- TaF5 adsorbed on the C2H5-precovered Al-terminated Al3Ta(110) surface (2.9 C2H5/nm²), periodic surface cell of 1.4 square nanometres: rev-vdW-DF2 net Bader charge on the adsorbate -2.30 e, work function change on adsorption 0.14 eV, highest harmonic wavenumber of the adsorbate 575 cm-1
- CH3N(CH2)CH2CH2N(CH3)CH3 on Co/Si-terminated CoSi2(110): rev-vdW-DF2 net Bader charge on the adsorbate -0.60 e, work function change on adsorption (one adsorbate per 1.21 nm²) -1.55 eV, highest harmonic wavenumber of the adsorbate 3037 cm-1
- NH3 adsorbed on Ru(10-15) precovered with 2,4-dimethylpentadienyl at 1.2 per nm², 1.69 nm² cell, dmpd: 2,4-dimethylpentadienyl: rev-vdW-DF2 net Bader charge on the adsorbate 0.11 e, work function change on adsorption -0.31 eV, highest harmonic wavenumber of the adsorbate 3434 cm-1
- Ir(Me-amd)(CO)2 adsorbed on Ir(111) precovered with 1.9 Me-amd per nm², 1.61 nm² cell, Me-amd: N,N'-dimethylacetamidinate: rev-vdW-DF2 net Bader charge on the adsorbate -0.60 e, work function change on adsorption 0.20 eV, highest harmonic wavenumber of the adsorbate 3028 cm-1